Computed values

compound & space group & case & method & remark & result \\
\hline
amorphous indium zinc oxide with an atomic In:Zn ratio of 1:3 & - & O atom (bonded to 1 In and 3 Zn; 2.70 Å from the defect) at interstitial H (charge -1; as a hydroxyl; nearest metals Zn at 2.4 Å, Zn at 2.5 Å, Zn at 2.6 Å, Zn at 2.6 Å and Zn at 2.7 Å) & LAK on r2SCAN geometries & such values missed their lab check; a learned potential made the glass; it may ionize in a larger cell; metals trap two of the electrons, and in HSE06 such forms are almost never as stable as charge +1 & ¹⁷O quadrupolar coupling constant C_Q -1.56 MHz \\
PtCu$_{3}$ & Pm$\bar{3}$m & - & HSE06 & not checked against measurements & Sharvin conductance per unit area through the (001) plane 0.744 ×10¹⁵ S/m²; Sharvin conductance per unit area through the (110) plane 0.807 ×10¹⁵ S/m²; Sharvin conductance per unit area through the (111) plane 0.835 ×10¹⁵ S/m²; mean ballistic G/A, averaged over all planes 0.791 ×10¹⁵ S/m² \\